Simulation summary

| formula | space group | method | volume V from ML-potential-only geometry optimization [Å³ per atom] | ΔE_f (MLIP-only relaxation) [eV per atom] | MLIP E_hull (MLIP-relaxed structure) [meV per atom] |
|---|---|---|---|---|---|
| Cs6BiTeF | F-43m | the learned potential PET-MAD, at its own relaxed structure and not DFT's | 45.10 | -1.252 | 43 |
| bismuth niobate (BiNbO4) | I41/amd | the learned potential PET-MAD, at its own relaxed structure and not DFT's | 15.63 | -2.182 | 121 |
| CaB2O4 | C2/c | a learned potential, which relaxed it where DFT didn't | 10.87 | -3.036 | 29 |
| monocalcium aluminate (CaAl2O4) | P2/c | the learned potential PET-MAD, at its own relaxed structure and not DFT's | 10.85 | -3.291 | 30 |
| NaRh2H7 | Cmmm | the learned potential PET-MAD, at its own relaxed structure and not DFT's | 7.89 | -0.079 | 80 |
| Mg5Ni3Mn4O7 | P4/mmm | a learned potential, which relaxed it where DFT didn't | 10.34 | -2.049 | 70 |
| TbPd3Ge4 | R-3m | the learned potential PET-OMat, at its own relaxed structure and not DFT's | 18.96 | -0.512 | 104 |
| KAgP2 | C2/m | the learned potential PET-MAD, at its own relaxed structure and not DFT's | 25.73 | -0.221 | 178 |
| Ba6PdPb | Immm | a learned potential, which relaxed it where DFT didn't | 44.43 | -0.354 | 67 |
| BaPbFe2O6 | C2/m | a learned potential, which relaxed it where DFT didn't | 15.57 | -1.753 | 99 |
| CsMnPd4Ga3 | Cm | the learned potential PET-OMATPES, at its own relaxed structure and not DFT's | 20.63 | -0.395 | 185 |
| sodium manganese trifluoride (NaMnF3) | Fddd | a learned potential, which relaxed it where DFT didn't | 13.93 | -2.962 | 38 |
| LuNbCo2As2 | Pmn21 | a learned potential, which relaxed it where DFT didn't | 14.79 | -0.769 | 92 |
| Tl4Pb2WO7 | R3 | a learned potential, which relaxed it where DFT didn't | 21.49 | -1.175 | 111 |
| RbPd4As2 | Cmcm | a learned potential, which relaxed it where DFT didn't | 20.14 | -0.391 | 63 |
| KRh4Zn2P2 | P4/mmm | the learned potential PET-MAD, at its own relaxed structure and not DFT's | 17.10 | -0.635 | 44 |
| K2AgFeI6 | P21/c | a learned potential, which relaxed it where DFT didn't | 34.76 | -0.829 | 44 |
| RbRhPb3 | P63/mmc | the learned potential PET-MAD, at its own relaxed structure and not DFT's | 30.24 | -0.174 | 70 |
| C3H3N3I | P-1 | a learned potential, which relaxed it where DFT didn't | 14.67 | 0.132 | 351 |
| MnAsF8 | C2 | a learned potential, which relaxed it where DFT didn't | 12.00 | -2.335 | 70 |
| Ba3Zn3Sb4 | I-43d | a learned potential, which relaxed it where DFT didn't | 28.20 | -0.766 | 97 |
| Rb2Gd4Te3S4 | Immm | a learned potential, which relaxed it where DFT didn't | 31.80 | -1.932 | 47 |
| HfNb8P | Cmcm | the learned potential PET-MAD, at its own relaxed structure and not DFT's | 17.97 | -0.321 | 20 |
| Rb2Lu9Se9 | I4/mmm | the learned potential PET-MAD, at its own relaxed structure and not DFT's | 26.54 | -1.601 | 110 |